A neutral C_i center in SnSi4C2Ge3 in Cm, No. 8 (calculated in a cell of 30 atoms) was studied in HSE12s, where its electronic DOS in a window of about ±0.4 eV centered on the Fermi energy equals 0.106 states/eV per atom.
Pt4Cu2Al9 in P-1 was studied in vdW-DF-cx, where its electronic DOS in a window of about ±0.4 eV centered on the Fermi energy equals 0.214 states/eV per atom.
Within HSE06, Pd8Bi3P in Cm, No. 8 is found to have an electronic DOS in a window of about ±0.4 eV centered on the Fermi energy of 0.276 states/eV per atom.
A Mg_In center (site 1 of 6) in In6N3PAs2 in P3m1, No. 156 (1/18 substitution) was studied in r²SCAN+D4, where its electronic DOS in a window of about ±0.4 eV centered on the Fermi energy equals 0.140 states/eV per atom.